{"compound": "orthorhombic PdAuSn8", "space_group": "C222, #21", "system": "at 8 GPa", "method": "PBEsol", "volume [A^3/atom]": 22.3}
{"compound": "SiSn", "space_group": "Cm", "system": "+2% biaxial strain in the (010) plane", "method": "PET-OMAD-S (machine-learned potential)", "volume [A^3/atom]": 27.4}